| crystal | system | functional | mean bond length from La to hydroxide [Å] | mean bond length from La to water [Å] | mean number of hydrogen bonds donated to the outer waters | mean number of hydrogen bonds accepted from the outer waters |
|---|---|---|---|---|---|---|
| [La(OH)(H2O)7]²⁺ dissolved in water | CN 8 dodecahedron, mult. = 1 | B3LYP-D4/C-PCM with 12 explicit outer waters | 2.450 | 2.679 | 14.5 | 7.5 |